Computed values

We ran r2SCAN with half a core hole on the O atom (of those within 4 Å) whose 1s level changes most at an O vacancy (charge +2) in amorphous gallium-zinc oxide (5:1 Ga:Zn) (remark: such values missed their lab check; a learned potential made the glass; some sites include a lasting rearrangement of the glass) and found that its center of gravity of the O K-edge absorption from 528 to 548 eV (mean of the 20 sites coordinated to 3 Ga, 1 eV broadening, energy scale calibrated to the measured ZnO peak) is 539.08 eV, its centroid of the O K-edge X-ray absorption spectrum from 528 to 548 eV, broadened by 1 eV, aligned to the experimental peak of ZnO and averaged over the 5 O sites coordinated by 3 Ga and 1 Zn is 539.09 eV, its mean shift of the O K-edge absorption onset relative to the same atom in the defect-free structure (35 sites) is -0.01 eV, its displacement of the oxygen K-edge absorption threshold energy from the same atom's defect-free value, minimum over 35 sites is -1.02 eV, its shift of the O K-edge absorption threshold with respect to the same atom in the absence of the defect, maximum across 35 sites is 0.85 eV and its 1σ dispersion of the change in onset position of the oxygen K absorption edge over 35 sites is 0.50 eV.